DFT results

* B3 AlP, (110) surface plane, 5.8 Å thick film: r2SCAN (remark: doubtful: it includes the strain energy of another functional's geometry) surface energy 1.11 J m⁻²
* Ge2Si5 (Imm2): PBEsol a 3.889 Å, b-axis length 3.891 Å, length of lattice vector c 38.37 Å
* GeSi$_8$C$_3$ (Cm), neutral antisite germanium on the carbon sublattice (site 1 of 3), 36-atom host supercell: SCAN density of states within about 0.4 eV of the Fermi energy 0.085 states/eV per atom
* TaAl (R-3m): PET-OMat-S (machine-learned potential) atomic volume 17.4 Å^3/atom
* ZrTe$_2$ (P-3m1), two-dimensional structure, 3-layer stack: LDA electron work function 5.17 eV
* WMoAs2I2 (Pm), sheet, 2 layers: LDA (remark: doubtful) electron work function 3.39 eV
* Ni$_3$Sn$_3$Bi (Cm), (010) surface plane, 4.1 Å thick film: PBEsol electron work function 4.36 eV
* TaCu (R-3m): PBE density of states within about 0.2 eV of the Fermi energy 0.765 states/eV per atom, mean carrier speed at the Fermi energy 5.203 10⁵ m/s
* trirutile-type MgBi$_2$O$_6$, (100) surface plane, 4.9 Å thick film: MACE-MPA-0+D3(BJ) (machine-learned potential) surface energy 1.03 J m⁻²
* SnSiC$_2$ (P3m1): HSE06@PBE calculated width of the largest electronic gap close to E$_F$ 1.552 eV, calculated occupied-unoccupied gap 1.552 eV
* Hf$_3$N$_4$ (I4$_1$/amd), bismuth on the hafnium site (4-fold site), 1/12 substitution: PBE (remark: doubtful) total spin magnetic moment of the cell 0.111 Bohr magnetons, maximum site-projected spin moment 0.015 Bohr magnetons
* Mg$_2$Ir$_5$NiB$_2$ (P4/mbm): LDA (remark: doubtful: it includes the strain energy of another functional's geometry) heat of formation -0.38 eV per atom